Simulation summary

Formula, Space group, Case, Theory, Remark, Result
Ni(111) (clean surface), -, "ordered monolayer of the phosphonic acid C6H7O3P (R-PO(OH)2 → RPO3* + H2, R = phenyl), 3.85 molecules per nm², 2 per cell", r²SCAN+rVV10 on rev-vdW-DF2 geometries, this kind of calculation missed its lab check; such changes were mostly too negative, change in work function on coating -1.07 eV
hexagonal lanthanum oxide, -, "iron dopant on a lanthanum site, charge 0, spin 5/2, about C3v symmetry, nucleus: La with 7 O at 2.33 to 2.74 Å, 3.36 Å from the atom with the most spin, mean of 3 alike", DD-PBE0 on HSE06 geometries, hardly checked against measurements for such a metal; the isotropic part lacks core polarization, isotropic ¹³⁹La hyperfine coupling a 5.96 MHz; axial ¹³⁹La hyperfine coupling b (A∥ = a + 2b) 0.71 MHz
Si0.5Ge0.5(100)-(2×1) slab whose dimer atoms each carry one Cl, -, "C atom (in C4H10AlO; bonded to H, O and 2 C) of reacted AlMe2(OiPr) (split into C4H10AlClO (with Cl from the slab, with no bond to the surface) and CH3 (on Ge)), coverage 0.82 per nm²", r²SCAN on r²SCAN+rVV10 geometries, one random arrangement of the alloy; other products may be lower, "Bader charge of C (ground state) 0.55 e; Bader charge of C (with the core hole, counting its charge) -0.55 e; adsorbate's gain of Bader electrons with the core hole (which overstates the charge transfer) 0.13"
H interstitial near the Ge(001) interface with Al2O3, -, "0.2 Å into the Ge from interface 1, the upper (001) face of Ge against Al2O3, bonded to 1 O at charge +1, bonded to 1 Ge at charge -1", HISS, one site in one model; a metastable level in HSE06; not converged with the cell's size; the same calculation in HSE06 missed its lab check, transition level above valence band of Ge (0/-1) 0.21 eV
bare monoclinic HfO2(001), -, "F atom (bonded to 2 Hf of the surface; one of 3 alike) of reacted NF3 (split into N (on O) and 3 × F (on Hf)), coverage 0.95 per nm²", HSE06 ΔSCF on r²SCAN+rVV10 geometries, "its lab check passed, but had no case like this; the surface is metastable, as it has a lower form; other products may be lower", "core-level F 1s binding energy (from the vacuum level of the adsorbate-free surface, calibrated to one measured line) 690.50 eV"
H-terminated InN(000-1), -, "reaction Mg(C5H5)2(g) + H* → MgC5H5* + C5H6(g) (exchange with a surface group; the molecule's C atom bonds to the surface group's H atom, and the rest of the molecule stays on the surface) at a surface N atom, H on three top atoms in four, 1.30 nm² cell", r²SCAN+rVV10, the saddle may be that of another motion, Bader charge of the reacting H atom at the transition state 0.18 e; Bader charge of the reacting Mg atom at the transition state 1.69 e
amorphous Ga-Zn oxide (Ga:Zn = 1:5), -, "Ga atom (bonded to 4 O; 3.23 Å from the defect) at interstitial H (charge +1; as a hydroxyl; nearest metals Zn at 2.4 Å, Ga at 2.5 Å, Zn at 2.6 Å, Zn at 2.6 Å and Zn at 2.8 Å)", LAK on r²SCAN geometries, such values missed their lab check; a learned potential made the glass; includes a lasting rearrangement of the glass, quadrupole coupling C_Q of ⁷¹Ga -4.6 MHz
zinc-blende ZnS, F-43m, interstitial Fe, DD-RSH-CAM, -, "distance from the Fe atom to its nearest neighbour, S (charge +3) 2.27 Å; distance from the Fe atom to its nearest neighbour, S (charge +2) 2.34 Å; distance from the Fe atom to its nearest neighbour, S (charge +1) 2.38 Å"
In-Zn-O in the amorphous phase (In:Zn at. ratio 2:1), -, "O atom (of a hydroxyl; neighbours In at 2.25 Å (which has 6 O), In at 2.29 Å (6 O), In at 2.30 Å (6 O); H at 0.983 Å; 0.98 Å from the defect) at interstitial H (charge +1; as a hydroxyl; nearest metals Zn at 2.4 Å, In at 2.5 Å, In at 2.6 Å, In at 2.7 Å and Zn at 2.8 Å)", r²SCAN ΔSCF, "a learned potential made the glass; without the cell's charged background, about 0.2 eV higher per unit of positive charge", core-level O 1s binding-energy shift (relative to its element's mean in the defect-free film) 1.76 eV
the reaction WOCl4* → WOCl3* + Cl* on Si-terminated tetragonal WSi2(112) precovered with 3.2 N(CH3)2 per nm², -, 1.24 nm² cell, harmonic transition-state theory on rev-vdW-DF2, "this method missed its lab check on clean surfaces' barriers; the layer rearranges into a higher form than its reference, and a lower one may exist; any barrier to entering the layer is left out; may be too fast, as any rise to the separated fragments isn't counted", "log10 of the reaction probability per collision from the gas (300 °C, if the layer doesn't block it) 0.0"
"initially bare rutile TiO2(110), after replacing 7.8 O per nm² by S", -, 1.15 nm² cell, r²SCAN+rVV10, from a provisional projection; sensitive to the slab's thickness, mean S-Ti ICOHP (added S bonded to 3 Ti) -3.11 eV; mean S-Ti bond order ICOBI (added S bonded to 3 Ti) 0.65
hexagonal titanium (Ti), "P6_3/mmc, No. 194", Cd dissolved, r2SCAN meta-GGA, this method missed its lab check on differences between solutes; this route is in doubt, "equilibrium activation energy of diffusion by vacancies, from its most stable site 2.82 eV"
bare TiN(100) surface, -, "C atom (in C4H10N; bonded to 2 H, N and C; one of 2 alike) of the adsorbed product of the step Ta(NtBu)(NEt2)3 → Ta(NtBu)(NEt2)2* + NEt2*, coverage 0.86 per nm²", r²SCAN ΔSCF on r²SCAN+rVV10 geometries, not checked against measurements; the product may have lower forms, "initial-state part of the C 1s shift (relative to C bonded to 2 H, N and C in gaseous Ta(NtBu)(NEt2)3, a mean over 6 such atoms, after adding the adsorbate-free surface's work function) -0.11 eV"
gas-phase adduct of WO2Cl2 with PH3 preceding protonolysis to WO2(PH2)Cl and HCl, -, singlet, PBE0-D3(BJ)//ωB97X-D3(BJ), not checked against measurements, enthalpy at 298 K relative to the separated reactants -36.6 kJ/mol
gas-phase dissociation Si(OMe)3(dmae) → Si(OMe)3 + dmae, -, dmae: 2-dimethylaminoethoxo, ωB97M-V//ωB97X-D3(BJ), not checked against measurements, bond dissociation energy at 0 K 5.41 eV
amorphous Al2O3 on amorphous In3GaZn2O8, -, Zn atom (bonded to 4 O at 1.93 to 2.02 Å; 3.1 Å from the defect's centre; 0.5 Å into the amorphous In3GaZn2O8 from the interface) at an O vacancy with added NH (charge +6; 0.6 Å into the amorphous In3GaZn2O8 from the interface) in a stack, PBEsol ΔSCF on HSE06 geometries, atoms' shifts narrowly missed their lab check; one small model of the interface; includes a wider rearrangement of the stack; an unsure alignment; atoms move off their sites; the passivant doesn't stay bonded at the defect, core-level Zn 2p binding-energy shift (relative to the same atom without the defect) 1.35 eV; initial-state part of the Zn 2p shift (relative to the same atom without the defect) 1.44 eV; final-state (screening) part of the Zn 2p shift (relative to the same atom without the defect) -0.09 eV
O vacancy with added NH near the interface of amorphous SiO2 on amorphous InGaZnO4, -, 1.3 Å into the amorphous InGaZnO4 from interface 1, HSE06 hybrid DFT, one site in one model; one charge is only metastable; the glass itself may hold the carrier; the passivant doesn't stay bonded at the defect; the defect moves or rebonds away from this site; includes a wider rearrangement of the stack; an unsure charge correction; this method missed its lab check, transition level above valence band of amorphous InGaZnO4 (+5/+4) 2.89 eV
transition state of the gas-phase protolysis MoH(NH2)Cp2 + NH3 → Mo(NH2)2Cp2 + H2, -, singlet path, ωB97X-D3(BJ), -, Mo-H distance (breaking bond) 1.85 Å; Mo-H Mayer bond order (breaking bond) 0.44; H-N distance (breaking bond) 1.40 Å; H-N Mayer bond order (breaking bond) 0.33; Mo-N distance (forming bond) 2.10 Å; Mo-N Mayer bond order (forming bond) 0.65
adsorbate-free Co (0001) facet, -, "C atom (in C2H5N; bonded to 2 H and N, and to 2 Co of the surface) of the adsorbed product of the step NMe2* → MeN=CH2* + H* (earlier: NMe2 is adsorbed alone), coverage 1.19 per nm²", RPBE ΔSCF on r²SCAN+rVV10 geometries, "its lab check passed, but had no case like this; the product may have lower forms", "core-level C 1s binding energy (from the Fermi level, calibrated to one measured line) 284.89 eV"
gaseous BH2(NiPr2), -, name: (diisopropylamino)borane, G0W0@ωB97X-D3(BJ)//ωB97X-D3(BJ), not checked against measurements, "binding energy of occupied level 15 (counted from the highest, with levels of like energy grouped) 20.1 eV; binding energy of occupied level 16 (counted from the highest, with levels of like energy grouped) 22.5 eV; binding energy of occupied level 17 (counted from the highest, with levels of like energy grouped) 23.7 eV; binding energy of occupied level 18 (counted from the highest, with levels of like energy grouped) 25.1 eV; binding energy of occupied level 19 (counted from the highest, with levels of like energy grouped) 28.2 eV"
In-Ga-O in the amorphous phase (In:Ga at. ratio 2:1), -, "O atom (of a hydroxyl; neighbours In at 2.13 Å (which has 5 O), In at 2.14 Å (6 O); H at 0.977 Å; 0.98 Å from the defect) at interstitial H (charge +1; as a hydroxyl; nearest metals In at 2.6 Å, In at 2.8 Å, In at 2.8 Å, Ga at 3.3 Å and In at 3.6 Å), 1 eV broadening, energy scale calibrated to ZnO's measured peak", r²SCAN with half a core hole, such values missed their lab check; a learned potential made the glass, onset of the O K-edge absorption (where the cross-section reaches 0.25 Mb) 532.55 eV; centroid of the O K-edge absorption (over 528 to 548 eV) 539.90 eV; peak energy of the O K-edge absorption (1st of 3 peaks) 534.0 eV; peak energy of the O K-edge absorption (2nd of 3 peaks) 539.2 eV; peak energy of the O K-edge absorption (3rd of 3 peaks) 546.8 eV
"OH/H-terminated AlN(10-10) (one OH on each surface Al, one H on each surface N)", -, "band of the antisymmetric Al-N stretch of NH bonded to three Al (one mode per cell) at the reacting site before the step O-H* + HfCl4 → O-HfCl3* + HCl, 0.9 nm² cell", DFT (PBEsol), "less sure, as it couples to atoms that were held", harmonic wavenumber 645 cm-1
F-passivated Ge(001)-(2×1), -, "reaction H(g) + F* → HF(g) (abstraction by a radical) at a surface Ge atom, 2.56 nm² cell", HSE06-D3(BJ)//r²SCAN+rVV10, not checked against measurements, reaction energy (from the separated reactants to the separated products) -1.43 eV
bare TiC(100), -, "ordered monolayer of the carboxylic acid C5H10O2 (R-COOH → RCOO* + ½ H2, R = butyl), 3.57 molecules per nm², 1 per cell", rev-vdW-DF2, -, number of gauche bonds in the tails 0 per cell; mean number of bonds to the surface 2 per molecule; mean bond length from the molecule's O to the surface's Ti 2.06 Å